DFT results

When GaB₂Sb₃ [P3m1, #156] is calculated with DFT-LDA, the electronic DOS in a window of about ±0.2 eV centered on the Fermi energy is 0.093 states/eV per atom. We ran rSCAN on MgMn₄Sn [F4̄3m, #216] and found that its electronic DOS in a window of about ±0.2 eV centered on the Fermi energy is 1.211 states/eV per atom.